Calculated properties

TiTa2NbCo8 (Pmm2, #25), neutral V_Co (site 1 of 4), 24-site supercell; r²SCAN+rVV10 (remark: doubtful); electronic DOS in a window of about ±0.4 eV centered on the Fermi energy: 1.163 states/eV per atom; spin polarisation near the Fermi level: -5.35 %; total magnetic moment per cell: 22.11 Bohr magnetons; largest single-site spin moment (m_max): 1.610 Bohr magnetons
TaS5 (P21/m, #11); LDA; electronic DOS in a window of about ±0.4 eV centered on the Fermi energy: 0.280 states/eV per atom
Ru7Rh5 (P3m1, #156), Fe_Rh (site 4 of 5), 20% Fe substitution; r2SCAN; electronic DOS in a window of about ±0.4 eV centered on the Fermi energy: 1.001 states/eV per atom; spin polarisation near the Fermi level: -5.85 %; total magnetic moment per cell: 2.648 Bohr magnetons; largest single-site spin moment (m_max): 3.058 Bohr magnetons
IrBiO4 (P21/c, #14); HSE06; electronic DOS in a window of about ±0.4 eV centered on the Fermi energy: 0.378 states/eV per atom
AgPd7Al (Imm2, #44); LAK; electronic DOS in a window of about ±0.4 eV centered on the Fermi energy: 0.779 states/eV per atom
ordered PtS0.25SeTe0.75 (Pm, #6), neutral Pt_Se (site 1 of 4), 24-site supercell; MVS; electronic DOS in a window of about ±0.4 eV centered on the Fermi energy: 0.230 states/eV per atom
copper aluminate (CuAl2O4) (I41/amd, #141), Ge_Al, sublattice concentration 1/8; PBEsol; electronic DOS in a window of about ±0.4 eV centered on the Fermi energy: 0.472 states/eV per atom; spin polarisation near the Fermi level: -70.32 %; total magnetic moment per cell: 3 Bohr magnetons; largest single-site spin moment (m_max): 0.541 Bohr magnetons
Zr6TiBi2 (P31m), neutral Zr-on-Bi antisite, 27-atom cell; HSE06 (remark: doubtful: the average over energy may be far from the value at the Fermi level itself, and can even change the other way); electronic DOS in a window of about ±0.4 eV centered on the Fermi energy: 0.600 states/eV per atom
V5Rh4Pd (P4/mmm); r2SCAN; electronic DOS in a window of about ±0.4 eV centered on the Fermi energy: 1.009 states/eV per atom
Ag2CuSiS4 (I-4); HISS (remark: doubtful: the average over energy may be far from the value at the Fermi level itself, and can even change the other way); electronic DOS in a window of about ±0.4 eV centered on the Fermi energy: 0.496 states/eV per atom
Ca2Ni3AgSb4 (P-4m2), Au substituting for Ag, 1 in 4; PBEsol; electronic DOS in a window of about ±0.4 eV centered on the Fermi energy: 0.461 states/eV per atom
Mg4RhCu3 (P4/mmm, #123); r²SCAN+rVV10; electronic DOS in a window of about ±0.4 eV centered on the Fermi energy: 0.378 states/eV per atom
Ti6AlAs2 (P31m, #157), neutral V_As, 27-site supercell; r²SCAN-L; electronic DOS in a window of about ±0.4 eV centered on the Fermi energy: 0.850 states/eV per atom
AuCu2Sn3 (P63/mmc, #194); BEEF-vdW; electronic DOS in a window of about ±0.4 eV centered on the Fermi energy: 0.361 states/eV per atom
MgTa3Fe8 (P3m1, #156), neutral V_Fe (site 2 of 4), 36-site supercell; PBEsol (remark: doubtful); electronic DOS in a window of about ±0.4 eV centered on the Fermi energy: 1.114 states/eV per atom; spin polarisation near the Fermi level: -3.83 %; largest single-site spin moment (m_max): 1.297 Bohr magnetons
Y8As4PSe3 (R-3m, #166), neutral V_Se, 32-site supercell; HSE06; electronic DOS in a window of about ±0.4 eV centered on the Fermi energy: 0.276 states/eV per atom